First-principles data

DFT (LDA) gives hcp Ag (space group P63/mmc) a density of electronic states g(E) within roughly 0.4 eV on either side of the Fermi level of 0.281 states/eV per atom. SCAN predicts that ZrTi3Ge2 (space group Fmm2) has a computed band-gap energy of 0.00 eV. DFT-HSE06 predicts that the (101̄1) facet of rhombohedral La₄ZnAl₂ (space group R3̄m, #166) (13.4 Å film) (remark: doubtful: it includes the strain energy of another functional's geometry) has an E_surf of 0.95 J/m2. DFT-HSE06 gives C substituting for B (site 1 of 3) in NbVMo2B4 (space group Amm2) (1 in 12) a substitutional energy of 2.13 eV. HSE03 gives neutral carbon in an interstitial position (Cᵢ) in tetragonal PtAgCuAl₉ (space group P4mm, #99) (48-atom cell) a density of electronic states g(E) within roughly 0.4 eV on either side of the Fermi level of 0.274 states/eV per atom. DFT-PBEsol predicts that L12-ordered CoPt₃ has a unit-cell parameter a of 3.828 Å. Experiment gives it a = 3.831 Å (ordered Cu3Au type). PBEsol+DMFT gives orthorhombic LaFeO₃ (space group Imma, #74) a long-time d-shell moment in the paramagnet (maximum over sites) of 4.640 Bohr magnetons and a largest instantaneous d-shell magnetic moment of 4.672 Bohr magnetons. DFT-HSE06 gives cubic TiFe₂Zn₂₀ (space group Fd3̄m, #227) a density of electronic states g(E) within roughly 0.4 eV on either side of the Fermi level of 0.261 states/eV per atom. DFT-PBEsol predicts that antifluorite Mg₂Ge has a computed gap between the highest occupied and lowest unoccupied levels of 0.079 eV. HSEsol gives a (001)-cut slab of Ta₂W (about 10 Å thick) a density of electronic states g(E) within roughly 0.2 eV on either side of the Fermi level of 0.397 states/eV per atom. DFT-PBEsol gives Fe substituting for Co in LaCoPdSb2 (space group Cmme) (1 in 6) a substitutional energy of 0.56 eV. DFT-r2SCAN predicts that UCu2Ge2 (space group I4/mmm) has a density of electronic states g(E) within roughly 0.4 eV on either side of the Fermi level of 0.539 states/eV per atom, a degree of spin polarisation around EF of 60.16 % and a highest spin magnetic moment among all atomic sites of 2.506 Bohr magnetons. Experiment gives it an ordered moment of 1.6 μB (ThCr2Si2 type, for U). DFT (LDA) gives the (11-20) surface of Ni2CuAl4 (space group R3m) (5.5 Å film) an E_vac − EF of 4.45 eV. HSE06+D3 predicts that orthorhombic GaSBr (space group Pmn2₁, #31) has a computed minimum direct energy gap of 3.425 eV. WC predicts that Ga substituting for Cd (site 5 of 5) in Cd5ZnSe5Te (space group Pmm2) (1 in 10) has a computed gap between the highest occupied and lowest unoccupied levels of 0.000 eV. DFT-PBEsol gives zinc replacing gallium (Zn(Ga)) (site 2 of 2) in orthorhombic In₃Ga₂Al₃N₈ (space group Cmm2, #35) (1 in 4) (remark: doubtful) a net spin magnetisation per cell of 0.330 Bohr magnetons and a highest spin magnetic moment among all atomic sites of 0.084 Bohr magnetons. DFT-r2SCAN predicts that a 2D sheet of Ta₂W₂MoS₁₀ has a unit-cell parameter a of 3.247 Å, a unit-cell edge length b of 28.13 Å and a z_max − z_min of the atomic positions of 3.161 Å. DFT (LDA) gives Na substituting for K in KH4F5 (space group I41/a) (1 in 4) a computed width of the largest electronic gap close to EF of 7.191 eV and a computed gap between the highest occupied and lowest unoccupied levels of 7.191 eV. DFT-r2SCAN gives the (0001) facet of rhombohedral CoCu (space group R3̄m, #166) (16.4 Å film) a mean distance to the closest neighbouring atom of 2.450 Å, a slab thickness d between the centres of the outermost atoms of 14.35 Å and a shortest interatomic distance of 2.410 Å. DFT-r2SCAN gives tetragonal LaAg₂AlIn (space group P4/mmm, #123) a unit-cell parameter a of 4.613 Å, a lattice parameter c of 10.85 Å, a crystallographic density Dx of 7.140 g/cm^3, a mean distance to the closest neighbouring atom of 2.815 Å and a mean bond length at the Al site for 5-fold coordination of 2.616 Å. DFT-HSE06 predicts that indium replacing tin (In(Sn)) in tetragonal YRh₂Sn (space group I4/mmm, #139) (1 in 8) (remark: doubtful: it includes the strain energy of another functional's geometry) has a substitutional energy of 0.13 eV. r²SCAN+D4 gives the (100) facet of orthorhombic In₂STe₂ (space group Imm2, #44) (6.5 Å film) an ionization energy of 5.74 eV. DFT-PBEsol gives CsK2NaAu2As2 (space group Pm) a mean atomic volume of 29.2 Å³/atom. HSE12s predicts that oxygen replacing phosphorus (O(P)) in tetragonal AgCu₅P (space group P4/mmm, #123) (1 in 4) has a density of electronic states g(E) within roughly 0.4 eV on either side of the Fermi level of 0.207 states/eV per atom.